Simulation summary

Within PET-OMat-S (machine-learned potential), ScGaGeTe (P21/m, monoclinic) (SL with (m, n) = (2, 2)) is found to have a formation enthalpy of -0.47 eV/atom.

Within DFT (PBEsol), Y2Ir2Zn (Immm, orthorhombic) is found to have a formation enthalpy of -0.74 eV/atom.

CuInTe2 (Pmn21, orthorhombic) was studied in SOGGA (remark: doubtful: it includes the strain energy of another functional's geometry), where its formation enthalpy equals -0.13 eV/atom. In experiments on CuInTe2 (I-42d), the formation enthalpy is -107.1 kJ/mol.

Within PET-OMat-S (machine-learned potential), AgInSe2 (R-3m, rhombohedral) is found to have a formation enthalpy of -0.34 eV/atom. When AgInSe2 (I-42d) is measured, the formation enthalpy is -241.8 kJ/mol, or -0.6265 eV/atom.

Within r2SCAN meta-GGA, LaPdGe2Si (I4mm, tetragonal) is found to have a formation enthalpy of -0.72 eV/atom.

Within WC, BaSrCaSnO (Pmmm, orthorhombic) (SL with (m, n) = (1, 1)) (remark: doubtful: it includes the strain energy of another functional's geometry) is found to have a formation enthalpy of -1.52 eV/atom.

Within HSE06 hybrid DFT, SrFeO2 (Cmcm, orthorhombic) (remark: doubtful: it includes the strain energy of another functional's geometry) is found to have a formation enthalpy of -2.18 eV/atom.

HfNi4Ag (F-43m, cubic) was studied in mBEEF (remark: doubtful: it includes the strain energy of another functional's geometry), where its formation enthalpy equals -0.34 eV/atom.

MgIr2Sn2 (Pmmn, orthorhombic) was studied in DFT (PBEsol), where its formation enthalpy equals -0.35 eV/atom.

Within SOGGA, Ir2SnGe (Pmma, orthorhombic) (SL with (m, n) = (1, 1)) (remark: doubtful: it includes the strain energy of another functional's geometry) is found to have a formation enthalpy of -0.17 eV/atom.

Within DFT (PBEsol), Ti4CdAu (P4/mmm, tetragonal) (SL with (m, n) = (1, 1)) is found to have a formation enthalpy of -0.23 eV/atom.

Within DFT (PBEsol), SrCdBiH (P4/nmm, tetragonal) is found to have a formation enthalpy of -0.49 eV/atom.